DFT results

1. Pt4Ni2Si3 (space group No. 38): r2SCAN meta-GGA (remark: doubtful: it includes the strain energy of another functional's geometry) formation energy -0.62 eV/atom
2. Sr3Zr2NbO9 (space group P-3m1): r2SCAN meta-GGA formation energy -3.37 eV/atom
3. L12 ZrIr3 (space group Pm-3m): BLYP (remark: doubtful: it includes the strain energy of another functional's geometry) formation energy -0.77 eV/atom
4. chalcopyrite MgGeP2: PET-OMat-S (machine-learned potential) formation energy -0.32 eV/atom
5. Co3Al2Fe (space group No. 164): DFT (PBE) formation energy -0.43 eV/atom
6. rutile GeO2 (space group P42/mnm): DFT (PBEsol) formation energy -1.76 eV/atom [observed: formation enthalpy -138.7 kcal/mol, or -2.005 eV/atom (tetragonal, 298 K)]
7. CdGeN2 (space group No. 160): DFT (PBE) formation energy 0.34 eV/atom
8. TiVMnFe (space group P4mm): DFT (PBE) (remark: doubtful: it includes the strain energy of another functional's geometry) formation energy -0.32 eV/atom
9. HfZrNbS6 (space group Cm): DFT (PBE) (remark: doubtful: it includes the strain energy of another functional's geometry) formation energy -1.33 eV/atom
10. CsTeO4 (space group No. 141): r2SCAN meta-GGA formation energy -0.83 eV/atom
11. 2H-WS2 (space group No. 194), nanosheet, 1-layer: rev-vdW-DF2 formation energy -0.90 eV/atom
12. PbSi3C2Ge2 (space group No. 6): PW91 (remark: doubtful: it includes the strain energy of another functional's geometry) formation energy 0.38 eV/atom
13. RuOs3GeSn3 (space group No. 1): MACE-MPA-0 (machine-learned potential) formation energy 0.19 eV/atom
14. ordered In0.5Ga0.5P (space group No. 156): DFT (PBEsol) (remark: doubtful: it includes the strain energy of another functional's geometry) formation energy -0.25 eV/atom
15. TaNbMo2As8 (space group Cm): PET-OMAD-S (machine-learned potential) formation energy -0.44 eV/atom
16. InAlPAs (space group R3m): LAK (remark: doubtful: it includes the strain energy of another functional's geometry) formation energy -0.50 eV/atom
17. ZrMoW2Te8 (space group No. 6): DFT (PBEsol) (remark: doubtful: it includes the strain energy of another functional's geometry) formation energy -0.24 eV/atom
18. Ca2OsH6 (space group No. 225): DFT (PBEsol) formation energy -0.67 eV/atom
19. Sn3Hf3S6Te4Se2 (space group P3): PBE+D3(BJ) formation energy -0.81 eV/atom
20. CuNiZn2S8 (space group No. 2): revTPSS (remark: doubtful: it includes the strain energy of another functional's geometry) formation energy -0.25 eV/atom
21. ZrTa7C8 (space group No. 10): DFT (PBEsol) formation energy -0.71 eV/atom
22. BaSrZrMnO6 (space group No. 47): DFT (PBE) (remark: not the ground state) formation energy -2.73 eV/atom
23. Co3B (space group No. 62): r2SCAN meta-GGA (remark: doubtful: it includes the strain energy of another functional's geometry) formation energy -0.13 eV/atom
24. Hf3Ru3BiP2 (space group No. 174): SCAN (remark: doubtful: it includes the strain energy of another functional's geometry) formation energy -0.79 eV/atom